Simulation summary

- RhCa3Sr (space group P-1, #2): r2SCAN lattice parameter along the a axis 6.877 angstrom, length of lattice vector b 7.784 angstrom, c 7.924 angstrom
- Rh3TaTi2 (space group P4/mmm, #123), neutral Ta-on-Rh antisite defect (Ta_Rh) (next to 4 Rh, 4 Ta and 4 Ti), pure-element reservoirs, 24-atom supercell: vdW-DF3-opt2 (remark: doubtful: it includes the strain energy of another functional's geometry) formation energy E_f 1.76 eV
- Al5Ni2 (001) surface (space group C2/c, #15), 16.5 Å thin film: TASK DOS within ~0.2 eV of EF 0.317 states/eV per atom
- Cd2MgSe3 (space group Cm, #8), neutral native Cd interstitial (Cd_i), 24-atom supercell: r2SCAN largest displacement of a host atom 0.431 angstrom
- Zn3Cd2SSe4 (100) surface (space group C2, #5), 13.7 Å thin film: HISS theoretical minimum direct band gap 2.135 eV
- NiRuTi2Ge2 (space group Pmn21, #31): PBEsol bulk modulus K 179 GPa
- Al8Mo2Nb (space group C2/m, #12): SevenNet-0 (machine-learned potential) lowest q = 0 optical phonon frequency ν_opt (minus sign if imaginary) 79.33 cm^-1
- BeZn3S4 (space group P-43m): B1WC theoretical maximum bandgap in the neighbourhood of the Fermi energy 3.859 eV, theoretical highest occupied to lowest unoccupied eigenvalue gap 3.859 eV
- Ti3Pt2Si3 (space group Cmcm), Ta substituting for Ti (15-fold site), 1 in 18: r2SCAN ΔE_sub 0.57 eV
- Sn2ZrHf2S10 (space group Cm, #8), two-dimensional structure, number of layers: 2: r2SCAN+D3(BJ) CBM effective mass 0.51 m₀
- NiIrSi4 (space group R-3m, #166), Ge atom occupying a Si lattice site (Ge_Si) (4-fold site), 1 out of 16: r2SCAN ΔE_sub 0.67 eV
- PbKP (11-20) surface (space group P63mc, #186), 4.1 Å thin film: PBEsol surface energy γ 0.39 J/m2
- TiTa2Nb2 (space group C2/m), (100) surface, 13.4 Å film: HSE06 E_vac − EF 3.78 eV
- GaAu2Te3 (space group Cc, #9), I atom occupying a Te lattice site (I_Te) (site 3 of 3), 1 out of 18: HSE06 (remark: doubtful: it includes the strain energy of another functional's geometry) ΔE_sub -0.26 eV
- Mo5B2P (space group I4/mcm, #140), Ta atom occupying a Mo lattice site (Ta_Mo) (site 3 of 3), 10% Ta substitution: r2SCAN DOS within ~0.4 eV of EF 0.590 states/eV per atom
- SnGe3 (space group C2, #5): r2SCAN lattice parameter along the a axis 13.17 angstrom, length of lattice vector b 5.898 angstrom, c 8.363 angstrom, ρ 5.437 g/cc, average nearest-neighbor distance 2.511 angstrom, cell angle beta (conventional cell) 108.3 °
- In4P2AsSb (space group Cm, #8), S atom occupying an As lattice site (S_As) (site 2 of 2), 1 out of 4: PET-OMat-S (machine-learned potential) ΔE_sub -0.38 eV
- GaB3N3P (11-20) surface (space group P3m1, #156), 7.2 Å thin film: WC theoretical Eg 0.74 eV
- Zn2Ca3Sr (110) surface (space group P4/mmm, #123), 10.5 Å thin film: PBEsol theoretical Eg 0.00 eV
- Mg2BeTe2Se (space group Cm, #8): PBEsol CBM effective mass 0.22 m₀
- CaRa2SeO6 (space group Fm-3m, #225): PET-MAD-S 1.6 (machine-learned potential) lowest q = 0 optical phonon frequency ν_opt (minus sign if imaginary) 102.6 cm^-1
- ZrSnS4 (space group P21): GW (G0W0@r2SCAN) theoretical Eg 1.53 eV
- Al4Ga4N7P (space group Cm, #8), neutral vacant N site (Va_N) (site 7 of 7), pure-element reservoirs, 32-atom supercell: PBEsol formation energy E_f 4.94 eV
- ZrMg14Ca (space group P4/mmm, #123), neutral Ca-on-Mg antisite defect (Ca_Mg) (site 4 of 5), 32-atom supercell: LDA DOS within ~0.4 eV of EF 0.616 states/eV per atom
- Zn2AgCu3Si2S8 (space group P1, #1): HSE06 theoretical Eg 2.64 eV
- Bi2Sb2Ga2Te9 (space group C2/m), sheet, 1 layer: r2SCAN+rVV10 electron affinity χ 4.57 eV
- rhombohedral yttrium oxide chloride, S atom occupying a Cl lattice site (S_Cl), 1 out of 8: DD-RSH-CAM theoretical highest occupied to lowest unoccupied eigenvalue gap 3.252 eV, total magnetic moment per cell 1 μB
- PbZn2Pt6Sb3 (space group Pm, #6): SevenNet-l3i5 (machine-learned potential) isotropic aggregate VS 1.411 km/s, θD from the mean sound velocity 173.6 K
- AgPt2Se3 (space group P-3m1, #164), neutral Se-on-Pt antisite defect (Se_Pt) (6-fold site), 36-atom supercell: HSE06 theoretical maximum bandgap in the neighbourhood of the Fermi energy 0.309 eV, theoretical highest occupied to lowest unoccupied eigenvalue gap 0.309 eV
- potassium magnesium trichloride (KMgCl3) (space group P4/mbm, #127), neutral vacant Cl site (Va_Cl) (4-fold site), 40-atom supercell: r2SCAN+rVV10 total magnetic moment per cell 1 μB, largest local magnetic moment (spin contribution) 0.062 μB
- Al6AgNiRu2 (space group Amm2, #38), neutral vacant Ru site (Va_Ru) (next to 9 Al, 1 Ni and 4 Ru), 30-atom supercell: WC DOS within ~0.4 eV of EF 0.279 states/eV per atom
- Co6BaAs4 (101) surface (space group I4/mmm, #139), 7.4 Å thin film: r2SCAN (remark: doubtful) total magnetic moment per atom 0.36 Bohr magnetons per atom